Task: estimate the r²SCAN result for hydrogen interstitial defect in a-In-W-O, In/W = 5/1 (165-atom supercell, sample 3) (remark: a learned potential made the glass; not checked against measurements).
Answer: mean energy over all O sites, relative to the most stable form found (charge +1) 0.77 eV and standard deviation of the energy over all O sites (charge +1) 0.37 eV

Task: estimate the r²SCAN result for interstitial H in amorphous Ga-Zn oxide (Ga:Zn = 1:5) (150-atom sample no. 2) (remark: a learned potential made the glass; not checked against measurements).
Answer: mean energy over all O sites, relative to the most stable form found (charge +1) 1.17 eV

Q: What does r²SCAN give for hydrogen interstitial defect in a-In-W-O, In/W = 14/1 (156-atom supercell, sample 3) (remark: a learned potential made the glass; not checked against measurements)?
A: The mean energy over all O sites, relative to the most stable form found (charge +1) is 0.84 eV and the standard deviation of the energy over all O sites (charge +1) is 0.37 eV.